DFT results

With PBE0-D3(BJ)/SMD//B3LYP-D4, we obtain for the aqueous cleavage of the Ge-O bond of GeH2(GeH3)-OH (a cluster model of germanium) by F⁻ (explicit solvation by 3 further H2O, 1 mol dm⁻³ etchant, by an associative mechanism) (remark: this method missed its lab check; the change with temperature is unreliable; rough, as its top isn't a saddle) a log10 of the per-bond transition state theory rate in s⁻¹ at 80 °C in 1 M etchant of -0.1.
With PBEsol on r2SCAN geometries, we obtain for Au-for-Zr substitution in amorphous Ni₅₀Zr₅₀ (site average) (remark: the same calculation in r2SCAN missed its lab check; a learned potential made the glass; only 1 site gave a value; sites were chosen for an easy hop of the host's atom) a vacancy-hop activation energy relative to Zr self-diffusion (migration barrier difference minus binding energy) of 0.50 eV.
Calculations on gaseous IrF2Cl2 (name: dichlorodifluoroiridium) with ωB97M-V//ωB97X-D3(BJ) yield an Ir 5d character of the added electron's orbital in the geometry-optimised anion of 63 %, a Cl 3p character of the added electron's orbital in the geometry-optimised anion of 36 % and an excess-electron orbital RMS radius (optimised anion) of 1.8 Å.
With r2SCAN + T-matrix, we obtain for an arsenic substitutional on zinc (AsZn) in rhombohedral ZnInGaO₄ (zinc indium gallium oxide) (space group No. 160) (ordered cell, defect charge +1) (remark: not checked against measurements; the defect's scattering is probably a little low; a weak resonance can come from the cell's size; the real, disordered material conducts heat much less well) a frequency of resonant phonon scattering of 2.1 THz.
Calculations on cubic CoSi₂ (cobalt silicide) (space group No. 225) (fluorite-type structure, under a constant hydrostatic pressure of 8 GPa, in shear on (001) along [110], other stresses relaxed, stress and strain counted from the hydrostatic state) with r2SCAN meta-GGA (remark: past the first instability in r2SCAN) yield a Si–Si distance for the most elongated Si–Si neighbor pair under 28% shear strain of 2.976 Å, a Si–Si distance for the most elongated Si–Si neighbor pair under 31.5% shear strain of 2.999 Å, a Si–Si distance for the most elongated Si–Si neighbor pair under 35% shear strain of 3.018 Å, a Si–Si distance for the most elongated Si–Si neighbor pair under 38.5% shear strain of 3.041 Å and a Si–Si distance for the most elongated Si–Si neighbor pair under 42% shear strain of 3.070 Å.
Calculations on oxygen vacancy with 2 incorporated hydrogen atoms near the interface of amorphous Al₂O₃ on amorphous InGaZnO₄ (within non-crystalline InGaZnO₄, 1.6 Å from interface no. 2) with r2SCAN meta-GGA (remark: one site in one model; one charge is only metastable; the passivant doesn't stay bonded at the defect; the same calculation in HSE06 missed its lab check) yield a (+2/+1) charge transition level above the a-InGaZnO₄ VBM of 3.57 eV.
With ωB97M-V/SMD//B3LYP-D4, we obtain for the first transition state in the aqueous cleavage of the Si-O bond of Si(OH)3-OHf(OH)3 (a cluster model of a silicate of Hf) by water (3 further explicit waters, in pure water, associative path; at this point: Si-O forms and H transfer) a Wiberg bond index (WBI) for the Si-O bond to the departing group of 0.60, a central Si atomic charge (IAO) of 1.88 e, an IAO charge on the leaving O of -0.85 e and a Wiberg index for the partially formed Si-O bond of 0.41.
With r2SCAN ΔSCF on r2SCAN+rVV10 geometries, we obtain for a Zr atom (bonded to 4 Cl, and to Ru of the surface) of intact adsorbed ZrCl4 on pristine RuAl(110) (θ = 1.00 nm⁻²) (remark: its lab check passed, but had no case like this; its calibration, in a metal, may not carry over; less sure for a transition metal in a compound) an EB(Zr 3d5/2) (EF = 0, calibrated to one experimental line) of 180.20 eV.